compound & symmetry & system & method & remark & result & lab value \\
\hline
calcium interstitial in amorphous Zn$_2$SiO$_4$ & - & charge +2, mean over cells & HSE06 on r2SCAN geometries & not checked against measurements; a learned potential made the glass; a lower path may be missing & barrier to migrate 10 Å from its lowest site 2.54 eV & - \\
hexagonal ZrB$_2$ & P6/mmm & (10$\bar{1}$1) slab, AlB2-type structure, 17.4 Å slab, relaxed in the 1×1 cell, cut between atomic planes 1.45 Å apart, with B outermost on both sides & DFT (r2SCAN) & - & work function 4.09 eV & ZrB2 (P6/mmm): work function = 3.74 eV (298 K) \\
hydroxylated (101) face of α-cristobalite (SiO$_2$) bearing 4.9 Q³ silanols per nm² & - & etch step (*O)3SiF + H2O(g) → (*O)2SiF(OH) + *OH (H2O breaking the Si-O back bond; biaxially strained by +4%), 1.76 nm² cell & transition-state theory on r2SCAN+rVV10 & this method missed its lab check on barriers; a higher saddle may lie on the way; the reference surface relaxed to a lower form & log10 of the rate of crossing the barrier in s⁻¹ (from the gas at 1 Torr, per free site, 25 °C) -11.3; log10 of the rate of crossing the barrier in s⁻¹ (from the gas at 1 Torr, per free site, 250 °C) -5.6; log10 of the rate of crossing the barrier in s⁻¹ (from the gas at 1 Torr, per free site, 600 °C) -2.4; log10 of the rate constant of crossing the barrier in s⁻¹ (from the adsorbed state, 25 °C) -11.1; log10 of the rate constant of crossing the barrier in s⁻¹ (from the adsorbed state, 250 °C) -1.0; log10 of the rate constant of crossing the barrier in s⁻¹ (from the adsorbed state, 600 °C) 4.3 & - \\
wurtzite GaN & P63mc & In on Ga's site next to Mg on Ga's site, charge -1, atom: Mg with 4 N at 2.02 to 2.04 Å, part of the defect & HSE06 ΔSCF on r2SCAN geometries & such values missed their lab check, which had only other elements; the frozen core may make Mg's shifts 10 to 20% too large & core-level Mg 2p binding-energy shift (relative to Mg on Ga's site at charge -1) -0.04 eV & - \\